Crystal	Symmetry	Method	Remark	Formation energy per atom [eV atom⁻¹]	experimental value
MoRhTaTi	F-43m	PET-OMAD-S (machine-learned potential)	-	-0.44	-
AgCuNb	P63/mmc	r2SCAN-L	-	0.18	-
F6NaRhSr	P312	HSE06	-	-2.87	-
ordered La2YSn0.5Si0.5C	I4/mmm	r2SCAN	-	-0.55	-
Hf2AlC	R3m	r2SCAN-L	doubtful: it includes the strain energy of another functional's geometry	-0.74	-
AsCuGaZn4	P4/mmm	r2SCAN+SOC	-	0.04	-
Cu2GeS2SeTeZn	Cm	r2SCAN	-	-0.42	-
AlB4P5	R3m	AM05	doubtful: it includes the strain energy of another functional's geometry	-0.27	-
BaTl2Te4	Cccm	MS-B86bl	doubtful: it includes the strain energy of another functional's geometry	-0.64	-
Ba2LuPO6	Fm-3m	SCAN	doubtful: it includes the strain energy of another functional's geometry	-3.10	-
Pt2PdSi	Fmmm	BLYP	doubtful: it includes the strain energy of another functional's geometry	-0.31	-
HfRhCuAl	F-43m	r2SCAN+SOC	-	-0.68	-
Cu3Ti5	Im-3m	HSE06	doubtful: it includes the strain energy of another functional's geometry	0.15	-
IrCu4Al5	P4/m	LAK	-	-0.38	-
HgCd4Se5	R3m	PBEsol	-	-0.50	-
ordered GaP0.4As0.4Sb0.2	Imm2	r2SCAN	-	-0.40	-
LaNaTe2	R-3m	PBEsol+D3(BJ)	-	-1.33	-
Be2Zn3Se3Te2	R3m	MACE-MPA-0+D3(BJ) (machine-learned potential)	-	-0.51	-
Mo2Ru4Si5Ta	I4/mmm	PBEsol	-	-0.49	-
Al3BiIn3P5	P3m1	PET-MAD-S 1.6 (machine-learned potential)	-	-0.39	-
AgBaBiSr	F-43m	TM	-	-0.61	-
AuCaGe2Pd	I-4m2	r2SCAN	-	-0.59	-
BiLaO6Sc2	R3	LDA	-	-3.33	-
NaSiH	P21/m	HSE06	-	-0.07	-
CaIrZn	Imma	r2SCAN+SOC	-	-0.47	-
ordered MgSn0.5Si0.5As2	I-4	r2SCAN	-	-0.42	-
Ba3OS4Ti	R3m	MACE-MPA-0 (machine-learned potential)	-	-2.06	-
Zr4CB3	P2/m	LDA	doubtful: it includes the strain energy of another functional's geometry	-0.49	-
Ca4GaP	P4/mmm	PBEsol	-	-0.62	-
CdGaInO4	Imma	PBEsol	-	-1.59	-
AlB2-type NbB2	P6/mmm	SCAN	-	-0.68	formation enthalpy -59 kcal/mol (298 K)
BaGa4Si3	P4/mmm	PBEsol	-	-0.17	-